Computed values

Within r2SCAN, CrNbN2 [Cm] is found to have a mean density of states in a window of roughly ±0.4 eV centred on E_F of 0.121 states/eV per atom and a largest on-site spin moment of 2.474 μB.
In2Al2B3N7 [Imm2, No. 44] was studied in TASK (remark: doubtful), where its orientationally averaged effective hole mass (harmonic average) equals 0.769 m0.